When Si2H6 adsorbed on bare In0.5Ga0.5As(110) (coverage 0.69 per nm², intact) is calculated with r2SCAN+rVV10 (remark: the alloy is an ordered stand-in), the length of the shortest adsorbate-to-surface H-In bond is 2.33 Å, the largest adsorption-induced change in Si-H bond length is 0.019 Å and the largest change in d(Si–Si) from the free to the adsorbed molecule is 0.011 Å.